Simulation summary

Calculations on Na at a substitutional site in hcp Ag (P63/mmc) (1 of 36 replaced) with PET-OMat-S (machine-learned potential) yield a substitution energy of -0.04 eV.
Calculations on Zr5Al3N (P63/mcm) with r2SCAN-L yield a density of states within about 0.4 eV of the Fermi level of 0.703 states/eV per atom.
With PBEsol+D3(BJ), we obtain for the In2SeS(110) surface (Pmn21) (7.6 Å slab) an ionization potential of 5.63 eV.
Calculations on a neutral Au interstitial in Sr2AuZn3 (Fmmm) (36-atom cell, from the pure elements) with DFT-HSE06 (remark: doubtful: it includes the strain energy of another functional's geometry) yield a defect formation energy of 0.31 eV.